First-principles data

[SG4] Al10TaW (space group P312): formation energy = -0.17 eV per atom
[r2SCAN] Ga4AsSb3 (space group P3m1) (remark: without LO-TO splitting): highest zone-center phonon frequency = 250 cm⁻¹
[GLLB-SC] Ba2O6TaTl (space group Fm-3m), -1.6% uniaxial strain parallel to [001]: computed band gap = 4.24 eV
[r2SCAN+SOC] Cu4Ni2Sb3Sn3 (space group R32), biaxially strained by +1% in the (11-20) plane: density of states within about 0.4 eV of the Fermi level = 0.391 states/eV per atom
[rev-vdW-DF2] F2NbS2 (space group P-1): computed smallest direct gap = 1.542 eV
[r2SCAN] Ni3In (space group P63/mmc), +3% biaxial strain in the (11-20) plane: density of states within about 0.2 eV of the Fermi level = 0.908 states/eV per atom, spin polarisation near the Fermi level = -58.37 %, largest spin moment on one atom = 0.371 μB, energy relative to the unstrained cell = 19.19 meV/atom, mean in-plane stress, positive in tension = 7.762 GPa
[PBEsol] AlAs2In5Sb4 (space group P3m1), biaxially strained by -1% in the (0001) plane: lowest optical phonon at the zone centre (negative if imaginary) = 23.00 cm⁻¹
[PBEsol+SOC] HfV2SSe5 (space group P3m1): net magnetic moment = 0.23 μB per atom
[rVV10] ordered BCl1.5I1.5 (space group Pm), under an applied pressure of 4.5 GPa: lowest optical phonon at the zone centre (negative if imaginary) = 43.74 cm⁻¹
[GW (G₀W₀@r2SCAN)] Al2As2GaInSb2 (space group Pm), +1.5% biaxial strain parallel to (010), zero out-of-plane strain: computed smallest direct gap = 0.729 eV
[PBEsol] N2OTi2 (space group I4/mmm), using the Zr2N2O cell parameters: computed band gap = 0.71 eV
[PBEsol] AlCuTi (space group P6_3/mmc): resistivity times mean free path, ρλ (in the basal plane) = 21.50 10⁻¹⁶ Ω m², resistivity times mean free path, ρλ (along c) = 4.063 10⁻¹⁶ Ω m², Poisson's ratio (Hill average) = 0.270, longitudinal speed of sound in a polycrystal = 6.524 km/s, transverse speed of sound in a polycrystal = 3.664 km/s, elastic Debye temperature = 500.0 K